Si–O bond cleavage in the silicon oxynitride cluster model Si(NHSiH3)(OSiH3)(OH)-OSiH3 by H3PO4 in aqueous solution, microsolvated by 3 extra waters, 1 mol/L etchant, associative route by LC-ωPBE-D3(BJ)/SMD//B3LYP-D4 (remark: this method missed its lab check; in ωB97M-V/SMD it lies below a neighboring minimum, so is no barrier from that side) → Gibbs energy of the second transition state relative to the separated reactants (2 H transfers, 25 °C) 49.8 kJ/mol
the aqueous cleavage of the B-F bond of [B(OH)F2-F]⁻ by water, 3 further explicit waters, in pure water, dissociative path by r²SCAN-D4/SMD//B3LYP-D4 (remark: this method missed its lab check; no saddle was found, so a constrained structure stands in for it; in ωB97M-V/SMD it lies below a neighboring minimum, so is no barrier from that side) → Gibbs energy of the second transition state relative to the separated reactants (B-O forms and H transfer, 25 °C) 72.0 kJ/mol
aqueous cleavage of the Si-O bond of Si(OSi(OH)3)(OH)2-OSi(OH)3 (a cluster model of SiO2) by HF with H3O⁺, associative reaction path, 1 M etchant as a preformed complex, 3 added explicit waters by PBE0-D3(BJ)/SMD//B3LYP-D4 (remark: this method missed its lab check; in ωB97M-V/SMD it lies below a neighboring minimum, so is no barrier from that side) → Gibbs energy of the second transition state relative to the separated reactants (H transfer, 25 °C) 38.6 kJ/mol, Gibbs energy of the third transition state relative to the separated reactants (H transfer, 25 °C) 37.4 kJ/mol
the aqueous cleavage of the Si-N bond of Si(NHSiH3)2(OH)-NHSiH3 (a cluster model of silicon nitride) by water (helped by NH4⁺), 3 further explicit waters, etchant at 1 mol/L, associative path by PBE0-D3(BJ)/SMD//B3LYP-D4 (remark: this method missed its lab check; in ωB97M-V/SMD it lies below a neighboring minimum, so is no barrier from that side) → Gibbs energy of the second transition state relative to the separated reactants (Si-N breaks, 25 °C) 39.1 kJ/mol
Si–N bond cleavage in the silicon nitride cluster model Si(NH2)3-NH2 by HF with H3PO4 in aqueous solution, associative reaction path, 1 M etchant as a preformed complex, 3 added explicit waters by r²SCAN-D4/SMD//B3LYP-D4 (remark: this method missed its lab check; in ωB97M-V/SMD it lies below a neighboring minimum, so is no barrier from that side) → Gibbs energy of the second transition state relative to the separated reactants (H transfer, 25 °C) -103.0 kJ/mol
reaction of Si(OH)3-OH with NH3 in water that breaks the Si-O bond, microsolvated by 3 extra waters, 1 mol/L etchant, associative route by PBE0-D3(BJ)/SMD//B3LYP-D4 (remark: this method missed its lab check; in ωB97M-V/SMD it lies below a neighboring minimum, so is no barrier from that side) → Gibbs energy of the second transition state relative to the separated reactants (2 H transfers, 25 °C) 96.1 kJ/mol, Gibbs energy of the third transition state relative to the separated reactants (Si-O breaks and H transfer, 25 °C) 102.9 kJ/mol
water attack facilitated by H2SO4(aq) on the SiN_x model cluster Si(NH2)3-NHSiH3 with rupture of the Si–N bond, associative reaction path, 1 M etchant as a preformed complex, 3 added explicit waters by PBE0-D3(BJ)/SMD//B3LYP-D4 (remark: this method missed its lab check; in ωB97M-V/SMD it lies below a neighboring minimum, so is no barrier from that side) → Gibbs energy of the second transition state relative to the separated reactants (H transfer, 25 °C) -69.2 kJ/mol, Gibbs energy of the fifth transition state relative to the separated reactants (H transfer, 25 °C) -107.1 kJ/mol
Sn-O bond-breaking step in wet etching of a tin-oxo resist by aqueous HCl (cluster model Sn(CH3)(OH)2-OSn(OH)2CH3), route starting with metal binding of the new group, in 1 M pre-associated etchant with 3 extra explicit solvent waters by ωB97M-V/SMD//B3LYP-D4 (remark: this method missed its lab check; the vibrations don't confirm a saddle; includes the metal's uptake of water; the metal may hold too few waters; forms with a further bridge, which can be much lower, were left out) → Gibbs energy of the second transition state relative to the separated reactants (Sn-O breaks, 25 °C) -51.7 kJ/mol
H3PO4-assisted Si-N hydrolysis step in aqueous etching of SiCN (modeled by the Si(CH2SiH3)(OH)2-NHSiH3 cluster), microsolvated by 3 extra waters, 1 mol/L etchant, associative route by r²SCAN-D4/SMD//B3LYP-D4 (remark: this method missed its lab check; in ωB97M-V/SMD it lies below a neighboring minimum, so is no barrier from that side) → Gibbs energy of the second transition state relative to the separated reactants (H transfer, 25 °C) 16.9 kJ/mol
the aqueous cleavage of the Si-Si bond of SiF-Si at a corner of a ten-atom cage cut from silicon and capped with H, as on a (111) face (a cluster model of silicon) by OH⁻, 3 further explicit waters, etchant at 1 mol/L, associative path by ωB97M-V/SMD//B3LYP-D4 (remark: this method missed its lab check; no saddle was found, so a constrained structure stands in for it) → Gibbs energy of the second transition state relative to the separated reactants (Si-Si breaks, 25 °C) 0.0 kJ/mol
the aqueous cleavage of the Si-O bond of Si(OSiH3)F2-OSiH3 (a cluster model of SiO2) by water (helped by H2PO4⁻), 3 further explicit waters, etchant at 1 mol/L, associative path by LC-ωPBE-D3(BJ)/SMD//B3LYP-D4 (remark: this method missed its lab check; in ωB97M-V/SMD it lies below a neighboring minimum, so is no barrier from that side) → Gibbs energy of the second transition state relative to the separated reactants (H transfer, 25 °C) 18.2 kJ/mol, Gibbs energy of the third transition state relative to the separated reactants (H transfer, 25 °C) 27.6 kJ/mol
H3O⁺-mediated Ga–P bond hydrolysis in Ga(OH)2(H2O)–PH2 (GaP cluster model) in aqueous solution, with 2 extra water molecules treated explicitly, 1 mol L⁻¹ etchant, via hydrolysis by DLPNO-CCSD(T)/CBS//B3LYP-D4 plus ωB97M-V/SMD solvation (remark: this method missed its lab check; in ωB97M-V/SMD it lies below a neighboring minimum, so is no barrier from that side; the vibrations don't confirm a saddle; includes the metal's uptake of water; the metal may hold too few waters) → Gibbs energy of the second transition state relative to the separated reactants (Ga-P breaks, 25 °C) -8.8 kJ/mol
the aqueous cleavage of the Si-O bond of Si(OSiH3)(OH)2-OSiH3 (a cluster model of SiO2) by water (helped by acetic acid), 3 further explicit waters, etchant at 1 mol/L, associative path by r²SCAN-D4/SMD//B3LYP-D4 (remark: this method missed its lab check; in ωB97M-V/SMD it lies below a neighboring minimum, so is no barrier from that side) → Gibbs energy of the second transition state relative to the separated reactants (H transfer, 25 °C) 61.1 kJ/mol, Gibbs energy of the third transition state relative to the separated reactants (H transfer, 25 °C) 62.6 kJ/mol, Gibbs energy of the fourth transition state relative to the separated reactants (Si-O breaks, 25 °C) 72.2 kJ/mol
aqueous cleavage of the Hf-O bond of Hf(OH)3-OTi(OH)3 (a cluster model of doped or mixed HfO2) by HF with H3O⁺, route starting with metal binding of the new group, in 1 M pre-associated etchant with 3 extra explicit solvent waters by PBE0-D3(BJ)/SMD//B3LYP-D4 (remark: this method missed its lab check; in ωB97M-V/SMD it lies below a neighboring minimum, so is no barrier from that side; includes the metal's uptake of water; the metal may hold too few waters; forms with a further bridge, which can be much lower, were left out) → Gibbs energy of the second transition state relative to the separated reactants (2 H transfers, 25 °C) -77.6 kJ/mol
H2SO4 attack on a Si(OSiH3)F2-OSiH3 cluster representing SiO2 with Si–O bond rupture in aqueous medium, associative reaction path, 1 M etchant as a preformed complex, 3 added explicit waters by ωB97M-V/SMD//B3LYP-D4 (remark: this method missed its lab check; in ωB97M-V/SMD it lies below a neighboring minimum, so is no barrier from that side) → Gibbs energy of the second transition state relative to the separated reactants (H transfer, 25 °C) 69.7 kJ/mol, Gibbs energy of the third transition state relative to the separated reactants (Si-O breaks and H transfer, 25 °C) 67.6 kJ/mol
aqueous cleavage of the Si-N bond of SiCl(OH)2-NHSiH3 (a cluster model of nitride with leftover Cl) by water, associative pathway in pure water, 3 extra explicit H2O by ωB97M-V/C-PCM//B3LYP-D4 (remark: this method missed its lab check; in ωB97M-V/SMD it lies below a neighboring minimum, so is no barrier from that side) → Gibbs energy of the second transition state relative to the separated reactants (H transfer, 25 °C) 54.7 kJ/mol, Gibbs energy of the third transition state relative to the separated reactants (H transfer, 25 °C) 55.9 kJ/mol